Simulation summary

Task: estimate the GGA-PBE result for a (100) slab of orthorhombic CdHgS2 in Pmn2_1 (thickness t = 8.5 Å).
Answer: CBM depth below vacuum 4.60 eV

Q: What does r²SCAN give for a (010) slab of monoclinic WGeSi in Cm (thickness t = 4.6 Å)?
A: The near-Fermi-level density of states (DOS, window half-width ≈ 0.2 eV) is 0.597 states/eV per atom.